hexagonal ZrN (zirconium mononitride) (space group No. 194) by r2SCAN -> mean Bader basin volume (Zr) 12.1 Å³, mean Bader basin volume (N) 12.1 Å³
In4CrCl7 (space group C2/m) by r2SCAN+U+rVV10 -> electrons per atom (filled shells, In 5s) 1.7, band centre from the Fermi level (filled shells, In 5s) -3.42 eV, electrons per atom (filled shells, In 5p) 1.0, electrons per atom (filled shells, Cr 3d) 4.5, band centre from the Fermi level (filled shells, Cr 3d) -3.28 eV, electrons per atom (filled shells, Cl 3p) 5.4
rhombohedral Ba₂NiRuGa₆ (space group No. 166) by r2SCAN -> quadrupole coupling size (Ni) 8.47 MHz, highest NQR line (Ni) 4.23 MHz, field gradient Vzz (Ru) -1.35 ×10²¹ V/m², field gradient's asymmetry (Ru) 0.00, quadrupole coupling size (Ru) 15.0 MHz, highest NQR line (Ru) 4.50 MHz
YHf2Ir3 (space group P4/mmm) by r2SCAN -> electrons per atom (filled shells, Y 4d) 2.1, band centre from the Fermi level (filled shells, Y 4d) -2.60 eV, electrons per atom (filled shells, Hf 5d) 2.9, band centre from the Fermi level (filled shells, Hf 5d) -3.80 eV, electrons per atom (filled shells, Ir 5d) 8.0, band centre from the Fermi level (filled shells, Ir 5d) -3.35 eV
monoclinic Bi₂S₃ (bismuth trisulfide) (space group No. 12) by r2SCAN+rVV10 -> bulk modulus 53 GPa [measured: Bi2S3 (Pnma): bulk modulus = 36.6 GPa]
cubic Ce₃Ga (space group No. 221) by r2SCAN -> electrons per atom (filled shells, Ga 4p) 2.0, band centre from the Fermi level (filled shells, Ga 4p) -1.33 eV
orthorhombic Sn₃B₃O₇F (space group No. 33) by r2SCAN shifted to the HSE06 gap -> refractive index at long wavelengths 1.83, electronic permittivity 3.36, refractive index at 589 nm 1.89, birefringence at long wavelengths 0.045, birefringence at 589 nm 0.049, Abbe number 21
monoclinic Bi₂CuTiO₆ (space group No. 14) by r2SCAN -> electron density of states mass 21 m_e, effective density of conduction states at 300 K 2.4e+21 per cm³, distance to the next conduction band of its spin 0.00 eV, hole mass 1.4 m_e, hole density of states mass 1.4 m_e, effective density of valence states at 300 K 4e+19 per cm³
C12H20N2O5 (space group P-1) by r2SCAN+rVV10 -> mean Bader charge (C) 0.39 e, mean Bader charge (H) 0.20 e, mean Bader charge (O) -1.22 e, mean Bader charge (N) -1.30 e
hexagonal NbVB₄ (space group No. 191) by r2SCAN -> permittivity at 633 nm (ε1) -12, permittivity at 633 nm (ε2) 14
YPd6In (space group P4/mmm) by r2SCAN -> absorption of a small sphere in water (400 to 700 nm) 13 μm²/μm³, absorption of a small sphere in water (700 to 1350 nm) 5.2 μm²/μm³
monoclinic KAgCoBr₅ (space group No. 15) by r2SCAN+U+rVV10 -> energy above hull 48 meV/atom, density 4.17 g/cm³